Computed values

* BaGd2Te4 in Pnma, #62: HSE computed band gap 1.46 eV
* Sr23Hf4OsO32 in Cmmm: HSE computed band gap 2.82 eV
* GdB2O4(OH) in P2_1/c, #14: r²SCAN+U ΔSCF, scaled to measurement estimated energy of Ce³⁺'s lowest 4f-5d absorption 3.51 eV
* YIn23Al8P32 in P-42m, #111: r²SCANh net magnetic moment 0.00 μB/atom
* La3Ge5 in Fdd2, #43, (100) surface: r²SCAN work function 3.40 eV
* Mn3Co4Ge in P4/mmm, #123: r²SCAN formation energy -0.20 eV/atom
* UNi2Ge2 in I4/mmm, #139, (103) surface: r²SCAN surface energy 1.22 J/m2
* Rh2SnAs in P2_1/c, #14: r²SCAN net magnetic moment 0.00 μB/atom
* NaLi2BO3 in Pmmn, element: Li: r²SCAN volume that the loosest Li atom takes up 35.8 Å³, change of the cell's net moment with one Li atom removed 0.99 μB
* SrMo6Te6 in P-6, #174: r²SCAN+rVV10 density 6.96 g/cm³, energy above competing phases -20 meV/atom, cohesive energy 4.61 eV/atom
* TlHgAsS3 in Cmce, #64, (001) surface: r²SCAN+rVV10 ionization energy 4.80 eV
* Ta5W3 in P4/mmm: r²SCAN+rVV10 density 17.82 g/cm³, energy above competing phases 1 meV/atom, cohesive energy 8.45 eV/atom, states at Fermi level 0.85 per eV per atom